Simulation summary

crystal  symmetry  theory  net moment [μB per atom]
Hf₂Zr₇N₁₀  #166  r²SCAN  0.0